First-principles data

When Hf4FeCu3 (space group Pmmm) (+2.4% biaxial strain in the (001) plane) is calculated with GGA-PBEsol, the longest distance from Cu to its first shell of neighbours is 3.216 Å and the strain normal to the (001) plane is -2.229 %.